DFT results

Ba3Ga4O9 (P-1)
functional: DFT-r2SCAN
modulus of rigidity: 27 GPa
modulus of elasticity: 72 GPa

MgGaF5 (C2221)
functional: DFT-r2SCAN
modulus of rigidity: 48 GPa
modulus of elasticity: 123 GPa

ErRuGa3 (Pm-3m)
functional: DFT-r2SCAN
modulus of rigidity: 66 GPa
modulus of elasticity: 168 GPa

La2PtSi3 (P6/mmm)
functional: DFT-r2SCAN
modulus of rigidity: 66 GPa
modulus of elasticity: 164 GPa

GaSiO3 (P-31m)
functional: r2SCAN+rVV10
modulus of rigidity: 79 GPa
modulus of elasticity: 203 GPa

iron(II) ultraphosphate (FeP4O11) (P-1)
functional: r2SCAN+U
modulus of rigidity: 29 GPa
modulus of elasticity: 67 GPa

LaNiIO6 (P312)
functional: DFT-r2SCAN
modulus of rigidity: 52 GPa
modulus of elasticity: 138 GPa

ErPdCu4 (F-43m)
functional: DFT-r2SCAN
modulus of rigidity: 48 GPa
modulus of elasticity: 128 GPa

pyrochlore lanthanum hafnate
functional: DFT-r2SCAN
modulus of rigidity: 94.7 GPa
modulus of elasticity: 241 GPa

LiZnBO3 (Cc)
functional: DFT-r2SCAN
modulus of rigidity: 44 GPa
modulus of elasticity: 114 GPa

YZr2N (Cmmm)
functional: DFT-r2SCAN
modulus of rigidity: 61 GPa
modulus of elasticity: 151 GPa

Sc2Mo (P4/nmm)
functional: DFT-r2SCAN
modulus of rigidity: 46 GPa
modulus of elasticity: 115 GPa

CaMgPd (Pnma)
functional: DFT-r2SCAN
modulus of rigidity: 23.1 GPa
modulus of elasticity: 61 GPa

BaSc2Si3O10 (P21/m)
functional: DFT-r2SCAN
modulus of rigidity: 58 GPa
modulus of elasticity: 150 GPa

Ni5Si3 (P63/mcm)
functional: DFT-r2SCAN
modulus of rigidity: 66 GPa
modulus of elasticity: 176 GPa
measured: Ni5Si3 (phase not stated): Young's modulus 176.58 GPa

hexagonal Fe3Sn
functional: DFT-r2SCAN
modulus of rigidity: 52 GPa
modulus of elasticity: 136 GPa